Calculated properties

1. Y3PdIn5 (P31m): mBEEF density of states within about 0.4 eV of the Fermi level 0.328 states/eV per atom
2. CaZn2Sb2 (calcium zinc antimonide) (Amm2), Sb-site P (P_Sb) (8-fold site), 1 in 12: GGA-PBEsol density of states within about 0.4 eV of the Fermi level 0.139 states/eV per atom
3. MgW2O6 (magnesium tungsten oxide) (Pmn21): r²SCAN density of states within about 0.4 eV of the Fermi level 0.334 states/eV per atom
4. Mg-Ag-Bi compound Mg4Ag5Bi (P4/mmm), Bi-site Pb (Pb_Bi), 1 in 4: rVV10 (remark: doubtful) density of states within about 0.4 eV of the Fermi level 0.282 states/eV per atom
5. Ba2Mg4Sn3Sb (barium magnesium tin antimonide) (P-4m2), neutral missing Sb atom (v_Sb), 40-atom cell: GGA-PBEsol density of states within about 0.4 eV of the Fermi level 0.245 states/eV per atom
6. W2Mo5 (I4/mmm), neutral Mo vacancy (next to 8 W), 35-atom cell: GGA-PBEsol density of states within about 0.4 eV of the Fermi level 0.601 states/eV per atom
7. Ba-Pt-Ga compound Ba2Pt5Ga4 (Fmmm), neutral missing Ba atom (v_Ba), 33-atom cell: r²SCAN density of states within about 0.4 eV of the Fermi level 0.342 states/eV per atom
8. Ga4NP2Sb (Pmm2): WC density of states within about 0.4 eV of the Fermi level 0.151 states/eV per atom
9. Mg-Pd-In compound MgPd4In3 (I4/mmm), Mg-site Zn (Zn_Mg), 1 in 4: N12 density of states within about 0.4 eV of the Fermi level 0.347 states/eV per atom
10. Ge2C (I-4m2): GFN1-xTB (tight binding) (remark: doubtful: the average over energy may be far from the value at the Fermi level itself, and can even change the other way) density of states within about 0.4 eV of the Fermi level 0.073 states/eV per atom
11. Ti-Nb-Mo-Al compound TiNbMoAl (P4mm), Al-site Hg (Hg_Al), 1 in 8: GGA-PBEsol density of states within about 0.4 eV of the Fermi level 0.597 states/eV per atom
12. NbCrN (niobium chromium nitride) (P4/nmm), neutral missing N atom (v_N), 24-atom cell: r2SCAN+SOC density of states within about 0.4 eV of the Fermi level 0.437 states/eV per atom